Simulation summary

CuCo (space group Pmma, No. 51), 20 GPa
functional: DFT-LDA
magnetic moment per atom: 0.73 Bohr magnetons per atom

AlCuCoRu (space group P4mm, No. 99), under +2.25% shear between [001] and [110]
functional: rMS-RPBEl
magnetic moment per atom: 0.47 Bohr magnetons per atom

Ni9Fe2As (space group P4/mmm, No. 123), 5 GPa
functional: r2SCAN meta-GGA
magnetic moment per atom: 0.97 Bohr magnetons per atom

Fe2In3 (space group P-3m1)
functional: DFT-LDA
magnetic moment per atom: 0.81 Bohr magnetons per atom

MnRhPdGa (space group F-43m)
functional: LDA (VWN)
magnetic moment per atom: 1.08 Bohr magnetons per atom

Cu2Ag2EuBaGe4 (space group C222, No. 21)
functional: DFT (PBEsol)
magnetic moment per atom: 0.68 Bohr magnetons per atom

In4Pt4Co4Zr3Hf (space group P-43m, No. 215), ↑↑↓↓ spin order
functional: WC
magnetic moment per atom: 0.00 Bohr magnetons per atom

Ni4PdPt2 (space group R3m, No. 160), FM state
functional: DFT (PBEsol)
magnetic moment per atom: 0.51 Bohr magnetons per atom